First-principles data

RuCp2 adsorbed on α-cristobalite SiO2(101) with 4.9 Cl per nm², molecularly adsorbed at 0.61 per nm²; r2SCAN+rVV10; E_def(surface) 0.02 eV; distortion energy of the adsorbate, E_dist,ads 0.00 eV; adsorbate-surface interaction energy E_int at the adsorbed geometry -0.49 eV; non-local dispersion part of the adsorption energy -0.39 eV
a-Ga-Zn-O (cation ratio Ga:Zn = 1:2), O atom (neighbours Ga at 1.84 Å (which has 4 O), Ga at 1.89 Å (4 O), Ga at 1.90 Å (4 O)), sample 2, generated by quenching, no defect introduced, smeared by 1 eV, energy axis anchored to the peak position measured for ZnO; r2SCAN with half a core hole (remark: such values missed their lab check; a learned potential made the glass); O K-edge absorption onset at a cross section of 0.25 Mb 533.54 eV; normalized first moment of the O K-edge XAS spectrum over 528–548 eV 539.30 eV; 1st peak energy in O K-XANES (of 2 peaks) 535.4 eV; energy of the 2nd of 2 peaks in the O K-edge XANES 538.5 eV
clean Ru(0001), band of the antisymmetric Ru-C stretch of CH2 bonded to three Ru (mixed with the twist of CH2 bonded to three Ru; the higher in wavenumber of 2 such; one mode per cell) at the reacting site after the step Me* → CH2* + H* (earlier: Me is adsorbed alone), 1.0 nm² surface cell; rev-vdW-DF2 (remark: not checked against measurements; the product may have lower forms); IR intensity per cell with the field normal to the surface 0.0 km/mol
non-crystalline In–Ga–Zn oxide with [In]:[Ga]:[Zn] = 1:4:1, Ga atom (bonded to 5 O; 3.64 Å from the defect) at an O vacancy holding one H (charge +1; as H on metal; the missing O was bonded to 2 Ga and 1 Zn; nearest metals Ga at 1.7 Å, Ga at 2.2 Å, Zn at 2.7 Å, Ga at 2.9 Å and Ga at 3.5 Å); HSE06 on r2SCAN geometries (remark: such values missed their lab check; a learned potential made the glass); nuclear quadrupole coupling constant C_Q of ⁷¹Ga 18.5 MHz